Bi4Au3Ce3 (I-43d)
functional: r2SCAN+rVV10
volume: 27.0 Å³ per atom

FeNi6Pd (P-6m2)
functional: r²SCAN
volume: 11.3 Å³ per atom